Calculated properties

MnCu2SiSe4 (space group Pmn2_1) by DFT-LDA => highest spin magnetic moment among all atomic sites 4.320 Bohr magnetons
NiPt2TiZr2 (space group P2_1/m) by MACE-MPA-0 (machine-learned potential) => ΔEf -0.80 eV atom⁻¹
Al3Sc3N2O6 (space group C2/m) by GW (G0W0@r2SCAN) => calculated widest DOS gap near the Fermi level EF 5.010 eV, calculated ε(lowest unoccupied) − ε(highest occupied) 5.010 eV
BiPd5Se2 (space group I4/mmm), two-dimensional crystal, number of layers: 3 by r2SCAN+D3(BJ) => cleavage energy Ecl 0.70 J/m²
Al3Zn4MgCa2 (space group C222), substitutional Ge impurity at the Al site (5-fold site), 1 out of 9 by r²SCAN (remark: doubtful: it includes the strain energy of another functional's geometry) => ΔE_sub -0.56 eV
L12 InPt3 (space group Pm-3m), substitutional Sn impurity at the Pt site, 1 out of 24 by optB88-vdW => density of states within about 0.4 eV of the Fermi energy 0.533 states/eV per atom
Bi2Si2O7 (space group C2/m), (110)-oriented surface, 11.1 Å thick layer by r2SCAN+D3(BJ)-ATM => calculated bandgap 3.25 eV
RhCo2Ni2Al5 (space group P4/mmm) by r²SCAN => density of states within about 0.2 eV of the Fermi energy 0.299 states/eV per atom, electron spin polarization in an energy window around EF 15.02 %, highest spin magnetic moment among all atomic sites 0.718 Bohr magnetons
Ag2Pd (space group I4/mmm) by r2SCAN+SOC => density of states within about 0.2 eV of the Fermi energy 0.341 states/eV per atom, Fermi-surface average of vF 9.202 10⁵ m/s
In8Al, (100) film, about 10 Å thick, with Ga for the outermost In by HSE => calculated bandgap 0.00 eV
GaAlZn2Ag2Se6 (space group P1) by HSE => volume per atom 24.4 Å^3/atom
Zn4Ni2Y (space group I4/mmm), (100)-oriented surface, 9.5 Å thick layer by DFT-LDA (remark: doubtful: it includes the strain energy of another functional's geometry) => γ_surf 1.59 J/m²
Co2ScYMg3 (space group C2/m) by HSE => calculated bandgap 0.00 eV
Al3InAs3Sb (space group R3m), (11-20)-oriented surface, 4.2 Å thick layer by HSE => electron affinity χ 3.46 eV
MgSrGe (space group Pnma), (001)-oriented surface, 16.9 Å thick layer by HSE => calculated bandgap 0.26 eV
Hg3BeTe3S (space group Pm) by r²SCAN => average distance from Te to its 4 nearest neighbors 2.751 Å, average distance from S to its 4 nearest neighbors 2.541 Å
InNO2 (space group P3_121) by HSE => me* 0.78 m_0
GaAgPt2 (space group Fmmm) by SG4 => calculated bandgap 0.00 eV
TaTiO4 (space group P2_1/c), (010)-oriented surface, 9.4 Å thick layer by r2SCAN+rVV10 => highest spin magnetic moment among all atomic sites 0.699 Bohr magnetons
In3BiSe6 (space group P2_1/m) by GGA-PBEsol => wavenumber of the lowest-lying optical phonon at the Brillouin zone centre (negative if imaginary) 15.93 cm^-1
Ga2Cu2ScY (space group P-3m1) by r2SCAN+SOC => density of states within about 0.4 eV of the Fermi energy 0.464 states/eV per atom
Ir2RhTe6 (space group C2/m), substitutional Sb impurity at the Ir site, 1 out of 12 by TM (remark: doubtful: it includes the strain energy of another functional's geometry) => ΔE_sub 1.72 eV
Ni2Rh7 (space group P-31m), (0001)-oriented surface, 12.8 Å thick layer by r²SCAN => ⟨dNN⟩ 2.585 Å, slab thickness between the outermost nuclei 10.62 Å, closest atom–atom distance 2.562 Å
rhombohedral Al4C3 (space group R-3m), Na substituting for Al (1-fold site), 2.78% Na by GGA-PBEsol (remark: doubtful: the moment doesn't fit the electron count, so bands are partly filled on this k-mesh) => total spin magnetic moment of the cell 1.155 Bohr magnetons, highest spin magnetic moment among all atomic sites 0.279 Bohr magnetons